Simulation summary

formula, case, theory, remark, electronic energy of the transition structure in step 2 of the 2-step singlet mechanism referenced to the isolated reactants [kJ mol⁻¹]
gas-phase reaction PtH(CH3)(COD) + AlH3 → PtH2(COD) + AlH2(CH3), "cod: 1,5-cyclooctadiene", PBE0-D3(BJ) on a saddle from the learned potential OrbMol-v2, not checked against measurements; DFT didn't confirm this saddle, -100.2